First-principles data

| Compound | Symmetry | Functional | Remark | Result |
|---|---|---|---|---|
| BiSCl | P-3m1 | a fit to the RPA's screening (on r2SCAN's bands) | - | screening wavenumber 1.19 Å⁻¹ |
| antimony in iridium at +0.5 GPa and 800 °C | - | PBEsol | positive pressure is hydrostatic tension | binding energy between a solute atom and a vacancy 0.683 eV; lattice relaxation volume of the solute 5.04 Å³; attempt frequency (ν*) 2.22 THz |